triclinic NaLuP₂S₆ (P-1)
functional: r²SCAN
modulus of rigidity (G): 15.0 GPa
E: 38.1 GPa
Poisson's ratio ν: 0.27
ρ: 3.37 g cm⁻³
bulk modulus: 26.1 GPa
universal elastic anisotropy (A_U): 1.2

monoclinic Zr₄Ga₂S (C2/m)
functional: r²SCAN
modulus of rigidity (G): 57.4 GPa
E: 149 GPa
Poisson's ratio ν: 0.30
ρ: 6.52 g cm⁻³
bulk modulus: 121 GPa
universal elastic anisotropy (A_U): 2.7

tetragonal FeTa₂O₆ (P4₂/mnm)
functional: r2SCAN+U
modulus of rigidity (G): 88.2 GPa
E: 231 GPa
Poisson's ratio ν: 0.31
ρ: 8.15 g cm⁻³
bulk modulus: 205 GPa
universal elastic anisotropy (A_U): 1.1
observed: density = 7.9 g/cm³ (tapiolite)

orthorhombic CrGeON (Pmc2₁)
functional: r²SCAN
modulus of rigidity (G): 44.9 GPa
E: 99.1 GPa
Poisson's ratio ν: 0.10
ρ: 4.73 g cm⁻³
bulk modulus: 33.2 GPa
universal elastic anisotropy (A_U): 3.1